Calculated properties

When Pb incorporated on the Ga sublattice in luzonite Ga3AlAs4 (space group P-43m) (atomically ordered alloy) is calculated with r2SCAN with HSE06 band edges (remark: this method missed its lab check), the highest stable charge state is 1 e.